DFT results

Formula  Space group  System  Method  Remark  Result
Zn7Ir3  C2/m  (100) face, d_slab = 13.3 Å  HSE  -  work function Φ 4.73 eV
TiCaF6  C2/m  -  HSEsol  -  calculated band gap E_g 7.06 eV
Pd2P  Cmc21  (010) surface, 8.3 Å film  BEEF-vdW  doubtful  DOS near E_F (about ±0.2 eV) 0.445 states/eV per atom
Pt2ScY  Fm-3m  -  LDA  doubtful: it includes the strain energy of another functional's geometry  formation energy from the elements -1.15 eV/atom
Nb3TaHf3C7  Cm  neutral carbon vacancy (V_C) (site 7 of 7), vs. pure elements, 42 atoms/cell  r2SCAN+SOC  doubtful: it includes the strain energy of another functional's geometry  formation energy E_f 0.10 eV
PtMnGe  P-6m2  -  r2SCAN-L  -  DOS near E_F (about ±0.4 eV) 0.443 states/eV per atom; degree of spin polarisation around E_F -35.01 %; largest on-site spin moment 3.808 μB
SnPb3SSe3  Amm2  neutral sulfur antisite on the tin site (S_Sn), 32 atoms per supercell  SCAN+rVV10  -  calculated width of the largest electronic gap close to E_F 0.409 eV; calculated energy gap between occupied and unoccupied states 0.409 eV
BaC2  C2/c  strontium dopant on a barium site (Sr_Ba), substitution level 1/8  vdW-DF-cx  doubtful: it includes the strain energy of another functional's geometry  substitution energy E_sub -0.10 eV